compound  symmetry  case  theory  remark  z(He) − z(topmost host atom) [Å]
Cu  Fm3̄m, cubic  cleavage along a (100) plane decorated with He interstitials, Γ_He = 3.92 nm⁻² (1 per 4 primitive 2D cells), cell charge q = 0, cut between atomic planes spaced by 1.79 Å, post-cleavage state with He on the geometry-optimized surface  r2SCAN  the height means little  3.83